[r²SCAN+rVV10] WF₆ on fluorinated m-HfO₂(1̄11), surface F density 18.3 × 10¹⁴ cm⁻², coverage 0.76 per nm², intact (remark: the surface is metastable, as it has a lower form; a bond of the surface opens): shortest bond from adsorbate F to surface Hf = 2.40 Å, largest change in W-F bond length on adsorption = 0.067 Å